Within HSE06 hybrid DFT, LiAgUF8 (space group I-4m2, #119) (remark: doubtful: the cell and its end members may not have kept one structure) is found to have an energy of mixing from Ag2UF8 and Li2UF8 in the I4/mmm structure of 27.61 meV/atom.